Calculated properties

Compound & System & Functional & Remark & Decadic logarithm of the uptake rate ratio r(Mo(110))/r(SiOCH) at 250 °C & Decadic logarithm of the uptake rate ratio r(Mo(110))/r(SiOCH) at 350 °C \\
\hline
Mo(110) (bare) versus SiOCH, represented by methylated amorphous SiO$_{2}$ with 2.8 Si–CH$_{3}$ and 1.4 OH per nm² & initial uptake of bis(ethylcyclopentadienyl)ruthenium after the inhibitor pyridine (100 Pa; a layer with a one-molecule gap in each cell wherever it stays), P$_{prec}$ = 10 Pa & transition-state theory on r2SCAN+rVV10 (no better than guessing on published processes) & this method missed its lab check on sticking probabilities; first steps on ideal surfaces, not a film's selectivity; one patch of a glass that a learned potential made; the slab may have a lower form; this approach missed its lab check on selectivity; uptake on Mo(110) may be too high; uptake on SiOCH may be too high & 12.6 & 9.7 \\